Computed values

Compound  Symmetry  Method  Remark  Result
Ge₅SeS₄  C2/m  HSE06 + spin-orbit coupling  -  undoped Seebeck coefficient along the third-best conducting direction at 300 K 143 uV/K; undoped Seebeck coefficient along the third-best conducting direction at 600 K 92 uV/K; undoped Seebeck coefficient along the third-best conducting direction at 900 K 69 uV/K
CaLa₂Ta₂N₆  I4/mmm  HSE06 + spin-orbit coupling  -  Seebeck coefficient at zero doping and T = 600 K -379 uV/K; Seebeck coefficient at zero doping and T = 900 K -249 uV/K
Ba2SrCaSb2O  Immm  r2SCAN + spin-orbit coupling  The undoped crystal's own electrons and holes change the coefficient by 10 μV/K or more up to 10¹⁹ per cm³ at 900 K, and the second set's often at heavier doping and lower temperature too. Those values hang on the gap, and on giving electrons and holes the same relaxation time. r2SCAN usually makes a gap too narrow. HSE06 gives these bands a gap of 0.76 eV  S_a (undoped, 300 K) 111 uV/K; S_a (undoped, 600 K) 77 uV/K; S_a (undoped, 900 K) 48 uV/K; Seebeck coefficient along b at zero doping and T = 300 K -236 uV/K; Seebeck coefficient along b at zero doping and T = 600 K -157 uV/K; Seebeck coefficient along b at zero doping and T = 900 K -134 uV/K
Ag2HgSiTeS3  Cm  r2SCAN + spin-orbit coupling  The undoped crystal's own electrons and holes change the coefficient by 10 μV/K or more up to 10¹⁸ per cm³ at 600 K and up to 10¹⁹ at 900 K, and the second set's often at heavier doping and lower temperature too. Those values, of which some even have their sign reversed, hang on the gap, and on giving electrons and holes the same relaxation time. r2SCAN usually makes a gap too narrow. HSE06 gives these bands a gap of 1.09 eV  undoped Seebeck coefficient along the third-best conducting direction at 300 K -602 uV/K; undoped Seebeck coefficient along the third-best conducting direction at 600 K -317 uV/K; undoped Seebeck coefficient along the third-best conducting direction at 900 K -222 uV/K